Ba2IrCuN in P4/mmm, 193Ir Mössbauer spectrum | r²SCAN+rVV10 | Ir quadrupole splitting -9.26 mm/s | electric field gradient V$_{zz}$ at Ir -60.0 ×10²¹ V/m² | asymmetry parameter of the electric field gradient at Ir 0.00